We ran GGA-PBEsol on Mn2Ta2O7 (Fd-3m) (spins ferromagnetic) and found that its net spin moment is 0.91 μB/atom.